Simulation summary

PBEsol at r²SCAN's lattice run on 4H-SiC in P63mc, B on C's site next to Cl on C's site, 4H polytype, charge -1, C1 symmetry finished: interatomic distance d_B–Si from the defect B, averaged over 4 adjacent Si atoms = 1.898 Å